Calculated properties

compound & space group & case & method & result \\
\hline
LaPtGa3 & Fmm2 & - & LDA & density of electronic states g(E) within roughly 0.4 eV on either side of the Fermi level 0.470 states/eV per atom \\
Al$_{2}$PAs & C2/m & - & OFR2 & density of electronic states g(E) within roughly 0.4 eV on either side of the Fermi level 0.208 states/eV per atom \\
Y$_{5}$InAl$_{2}$ & Fmmm & neutral In-on-Al antisite defect (InAl), supercell of 32 atoms & r2SCAN & density of electronic states g(E) within roughly 0.4 eV on either side of the Fermi level 0.904 states/eV per atom \\
ThFe$_{2}$Ge$_{2}$ & I4/mmm & - & r2SCAN & density of electronic states g(E) within roughly 0.4 eV on either side of the Fermi level 0.682 states/eV per atom \\
SrCuTeO$_{6}$ & P312 & neutral O self-interstitial (O$_{i}$), supercell of 27 atoms & PBEsol & density of electronic states g(E) within roughly 0.4 eV on either side of the Fermi level 0.361 states/eV per atom; spin polarization around the Fermi energy 9.04 %; net spin magnetisation per cell 1.531 μ_B; maximum local spin moment 0.468 μ_B \\
CuAl$_{2}$O$_{4}$ & I4$_{1}$/amd & - & rev-vdW-DF2 & density of electronic states g(E) within roughly 0.4 eV on either side of the Fermi level 0.494 states/eV per atom; spin polarization around the Fermi energy -67.71 %; maximum local spin moment 0.635 μ_B \\
MoWFe$_{6}$Si$_{4}$ & I4/mmm & - & r2SCAN & density of electronic states g(E) within roughly 0.4 eV on either side of the Fermi level 0.505 states/eV per atom; excess enthalpy over a mechanical mixture of P4/mmm WFe$_{3}$Si$_{2}$ and P4/mmm MoFe$_{3}$Si$_{2}$ -0.325 meV atom⁻¹ \\
BaIn$_{4}$Ga$_{3}$ & P4/mmm & Rb at the Ba position (RbBa), on 1 of 4 sublattice sites & HSE12 & density of electronic states g(E) within roughly 0.4 eV on either side of the Fermi level 0.250 states/eV per atom \\